| compound | space group | system | functional | remark | formation energy from the elements [eV atom⁻¹] |
|---|---|---|---|---|---|
| Sn8TeO7 | Cm | - | rev-vdW-DF2 | - | -1.17 |
| Nb2MnRu3 | No. 123 | - | PET-OMat-S (machine-learned potential) | not the ground state | -0.16 |
| Ta2TiBi | No. 63 | - | PET-MAD-S 1.6 (machine-learned potential) | - | -0.05 |
| H8Fe3P2O12 | P21/c | - | HSE06 | - | -1.62 |
| PdZn | Pmmn | - | HSE06 | - | -0.56 |
| Sc4NiPt2Co | No. 166 | - | PET-OMat-S (machine-learned potential) | - | -0.83 |
| NaAcPb2S4 | No. 67 | - | HSE06 | - | -1.26 |
| MgHg4SeTe4 | No. 160 | - | PET-OMat-S+D3(BJ) (machine-learned potential) | - | -0.23 |
| Co3GaC | Pm-3m | - | HSE06 | - | 0.27 |
| PtPdSe3S | P-1 | P-1 order with 42% unlike pairs | r2SCAN+D3(BJ) | - | -0.36 |
| LaPd2Zn2 | No. 139 | - | PBEsol | - | -0.60 |
| BaPb3S4 | No. 65 | - | PET-OMat-S (machine-learned potential) | - | -0.92 |